Simulation summary

compound	space group	system	theory	result
orthorhombic W6Ag	Fmmm, no. 69	+0.8% biaxial strain in the (100) plane	EAM (force field)	strain energy 2.841 meV per atom; mean in-plane stress (negative in compression) 3.471 GPa
WSSe	-	2D sheet, -0.75% uniaxial strain along a shortest lattice vector	DFT-PBEsol	strain energy 0.817 meV per atom; uniaxial stress (tension positive) -1.063 N/m
HfWO5	Pm	-1.5% biaxial strain in the (100) plane	DFT-PBE	strain energy 4.788 meV per atom; mean in-plane stress (negative in compression) -3.384 GPa
PtSn4-type IrSn4	-	-0.75% biaxial strain in the (001) plane	MACE-MPA-0 (machine-learned potential)	strain energy 1.014 meV per atom; mean in-plane stress (negative in compression) -0.929 GPa
In3GaN4	Pm	+0.75% biaxial strain in the (001) plane	CHGNet 0.3.0+D3(BJ) (machine-learned potential)	strain energy 0.702 meV per atom; mean in-plane stress (negative in compression) 0.983 GPa
tetragonal ordered PbS0.5Se0.5	P4/mmm, no. 123	-2% uniaxial strain along [001]	LAK	strain energy 4.478 meV per atom; stress along the uniaxial loading direction (positive for tension) -2.487 GPa
ordered As2Se1.5S1.5	-	2D sheet, +2% uniaxial strain along a shortest lattice vector	MACE-MPA-0 (machine-learned potential)	strain energy 0.394 meV per atom; uniaxial stress (tension positive) 0.123 N/m
trigonal ordered Cd0.875Zn0.125S	P3m1, no. 156	+0.8% biaxial strain in the (11-20) plane	Stillinger-Weber (force field)	strain energy 1.313 meV per atom; mean in-plane stress (negative in compression) 1.081 GPa